Calculated properties

r2SCAN gives Sn3(PO4)F3 in R3 a highest phonon frequency ω_max of 1087 1/cm and a zone-center wavenumber νLO of the highest longitudinal mode of 1087 1/cm.

r2SCAN+rVV10 gives Tb7RhBr12 in R-3 (remark: has imaginary modes; may be too low, without LO-TO splitting) a highest phonon frequency ω_max of 227 1/cm.